Computed values

| Compound | Case | Theory | Remark | Result |
|---|---|---|---|---|
| aqueous [Ir(NH3)4(H2O)2]⁴⁺ | octahedral, doublet | B3LYP-D4/C-PCM with no outer waters | - | highest harmonic wavenumber 3724 cm-1 |
| Al2O3-covered, cation-terminated In0.5Ga0.5As(001) | Al atom (bonded to 4 O at 1.70 to 1.79 Å; 1.4 Å into the amorphous Al2O3 from the interface) in a stack | PBEsol ΔSCF on HSE06 geometries | atoms' shifts narrowly missed their lab check; one small model of the interface; the alloy is an ordered stand-in; the frozen core made Al's shifts 12% off in test molecules | core-level Al 2p binding-energy shift (relative to the mean line inside the amorphous Al2O3) -0.47 eV; initial-state part of the Al 2p shift (relative to the mean line inside the amorphous Al2O3) -0.28 eV; final-state (screening) part of the Al 2p shift (relative to the mean line inside the amorphous Al2O3) -0.19 eV |